Calculations on monoclinic NiRh₂B₂ [#15] with r2SCAN yield a bulk modulus B0 of 227 GPa.
Calculations on Sr3LaFe2Ta2O12 [P1] with r2SCAN+U yield a bulk modulus B0 of 162 GPa.
With r2SCAN, we obtain for cubic Hf₂Ru₆B [#225] a bulk modulus B0 of 259 GPa.
With r2SCAN, we obtain for hexagonal CdThMo₃O₁₂ [#176] a bulk modulus B0 of 37 GPa.
With r2SCAN+rVV10, we obtain for SrAl2Se4 [Cccm] a bulk modulus B0 of 37 GPa.
With r2SCAN, we obtain for orthorhombic LaNi₃Cu₂ [#65] a bulk modulus B0 of 131 GPa.
Calculations on orthorhombic VNiP [#62] with r2SCAN yield a bulk modulus B0 of 181 GPa.
Calculations on tetragonal HfNbMoZn [#99] with r2SCAN yield a bulk modulus B0 of 155 GPa.
With r2SCAN, we obtain for rhombohedral Sr₂Au₆AlSi [#166] a bulk modulus B0 of 84 GPa.
Calculations on orthorhombic Zr₂As [#62] with r2SCAN yield a bulk modulus B0 of 129 GPa.
Calculations on hexagonal Mg₃PdAl₃Si₂ [#189] with r2SCAN yield a bulk modulus B0 of 89 GPa.
With r2SCAN, we obtain for rhombohedral BaCa₂LaAu₄ [#166] a bulk modulus B0 of 41 GPa.
With r2SCAN, we obtain for LaCoRhAs2 [P4/nmm] a bulk modulus B0 of 143 GPa.
Calculations on tetragonal CaIr₂SiAs [#129] with r2SCAN yield a bulk modulus B0 of 159 GPa.
Calculations on orthorhombic La₃PdN [#62] with r2SCAN yield a bulk modulus B0 of 73 GPa.
With r2SCAN+rVV10, we obtain for SrSn2P2 [R-3m] a bulk modulus B0 of 51 GPa.